DFT results

Crystal, Case, Theory, Remark, Initial-state contribution to the Xe 3d5/2 core-level shift relative to Xe bonded to 2 F in gas-phase XeF2 [eV]
pristine monoclinic HfO2(001), "Xe atom (bonded to 2 F) of intact adsorbed XeF2, coverage = 0.95/nm2", r²SCAN ΔSCF on r²SCAN+rVV10 geometries, "not checked against measurements; the surface is metastable, as it has a lower form; at best metastable, as a reacted form is lower", 0.79